amorphous InGaZnO4, In atom (bonded to 6 O; 3.90 Å from the defect) at an O vacancy holding two H (charge 0; as two H on metals; the missing O was bonded to 1 Ga and 3 Zn; nearest metals Zn at 1.7 Å, Zn at 1.9 Å, Zn at 2.5 Å, Ga at 3.1 Å and In at 3.4 Å) | r²SCAN (remark: such values missed their lab check, which had only other elements; a learned potential made the glass) | quadrupole coupling C_Q of ¹¹⁵In 143 MHz | field-gradient asymmetry η 0.74